r2SCAN gives AgAl in R-3m an imaginary part of the dielectric constant due to interband transitions at 0.5 eV of 107, an imaginary part of the dielectric constant due to interband transitions at 0.75 eV of 60, an imaginary part of the dielectric constant due to interband transitions at 1 eV of 54, an imaginary part of the dielectric constant due to interband transitions at 1.25 eV of 49, an imaginary part of the dielectric constant due to interband transitions at 1.5 eV of 40 and an imaginary part of the dielectric constant due to interband transitions at 2 eV of 20.
r²SCAN+rVV10 gives Br5CsTl4 in Immm a formation energy from the elements of -1.13 eV/atom.